Crystal  System  Method  Remark  new Sn-O bond length in the product [angstrom]
hydroxylated rutile SnO₂ (110) surface with terminal and bridging OH densities of 4.7 and 4.7 nm⁻² respectively  reaction O-SnCl3* + H2O → O-SnCl2(OH)* + HCl (co-reactant's ligand exchange; following O-H* + SnCl4 → O-SnCl3* + HCl; the grafted Sn is bonded to one O and one OH of the surface), 1.29 nm² surface cell  r2SCAN+rVV10  sensitive to the slab's thickness  1.96